DFT results

We ran LDA on cubic HfO₂ and found that its lattice constant a is 4.989 Å, its density is 11.26 g/cm³ and its mean distance to the nearest neighbour is 2.160 Å. Measurements on it find a = 5.125 Å (cubic) and a density of 10.3 g/cm³ (fluorite, high-temperature phase). When Sb₂SeTe₂ (R3m) is calculated with r²SCAN+D3(BJ), the lattice constant a is 4.194 Å, the lattice constant c is 30.14 Å, the density is 6.268 g/cm³, the mean distance to the nearest neighbour is 2.948 Å, the shortest distance from Sb to its first shell of neighbours is 2.827 Å and the longest distance from Sb to its first shell of neighbours is 3.169 Å. When CdZn5O6 (Cm) is calculated with LDA, the lattice constant a is 16.92 Å, the lattice constant b is 3.225 Å, the lattice constant c is 5.626 Å, the density is 6.140 g/cm³, the mean distance to the nearest neighbour is 1.960 Å and the β of the conventional cell is 109.4 °. When TaNbO₅ (P2₁/m) (+1.2% biaxial strain in the (001) plane) is calculated with GGA-PBEsol, the lattice constant a is 3.889 Å, the lattice constant b is 7.804 Å, the lattice constant c is 6.745 Å, the density is 5.994 g/cm³, the mean distance to the nearest neighbour is 1.937 Å and the shortest distance from Ta to its first shell of neighbours is 1.926 Å.